Computed values

Pb3SI3Br(100) surface in P2_1/m, #11 (terminated by I over I and Pb) was studied in r2SCAN+rVV10, where its mean in-plane tensile surface stress equals 0.1 N/m.
Within r2SCAN+rVV10, the (001) surface of PbYb2S4 in Pnma (ending in S over S and Pb) is found to have a mean in-plane tensile surface stress of 0.2 N/m.
The (110) surface of Ba3Se4I2 in C2/c (ending in I over Se) was studied in r2SCAN+rVV10, where its mean in-plane tensile surface stress equals 0.3 N/m.
Ba3MgNb2O9(01-12) surface in P-3m1, #164 (terminated by a half layer of O over BaNbO) was studied in DFT (r2SCAN), where its mean in-plane tensile surface stress equals 0.7 N/m.
Within DFT (r2SCAN), Zr3Al2(101) surface in P4_2/mnm, #136 (terminated by ZrAl over Zr) is found to have a mean in-plane tensile surface stress of 0.7 N/m.
Sc2RuSi2(010) surface in C2/m, #12 (terminated by Sc2RuSi2 over Sc2RuSi2) was studied in DFT (r2SCAN), where its mean in-plane tensile surface stress equals 1.3 N/m.
Within DFT (r2SCAN), Rh2TeO6(100) surface in P4_2/mnm, #136 (terminated by 3 O over Rh2Te) is found to have a mean in-plane tensile surface stress of 1.7 N/m.
Within DFT (r2SCAN), Ta3Pd2(001) surface in I4/mmm, #139 (terminated by Pd over Ta) is found to have a mean in-plane tensile surface stress of 2.2 N/m.
LaIr2SnP(101) surface in P4/nmm, #129 (terminated by La over IrP) was studied in DFT (r2SCAN), where its mean in-plane tensile surface stress equals -0.8 N/m.
Within DFT (r2SCAN), alpha-MoGe2(102) surface (terminated by Ge over Ge and Ge) is found to have a mean in-plane tensile surface stress of 2.5 N/m.
MgCo2B2(101) surface in I4/mmm, #139 (terminated by a half layer of Mg over Co) was studied in DFT (r2SCAN), where its mean in-plane tensile surface stress equals 2.8 N/m.
Within DFT (r2SCAN), Y3Zn4Si4(114) surface in Immm, #71 (terminated by Si over Si and Zn) is found to have a mean in-plane tensile surface stress of 1.7 N/m.
The (010) surface of Na3AlH6 in P21/c (ending in H over H and NaH) was studied in DFT (r2SCAN), where its mean in-plane tensile surface stress equals 0.2 N/m.
YIrSi2(001) surface in Immm, #71 (terminated by YSi2 over 2 Ir) was studied in DFT (r2SCAN), where its mean in-plane tensile surface stress equals 3.0 N/m.
The (11-1) surface of Ni3Mo2O8(TeO3) in C2/m (ending in O over O and O) was studied in r2SCAN+U, where its mean in-plane tensile surface stress equals 0.9 N/m.
Within DFT (r2SCAN), the (110) face of diamond (C) (terminated by C over C) is found to have a mean in-plane tensile surface stress of -5.5 N/m.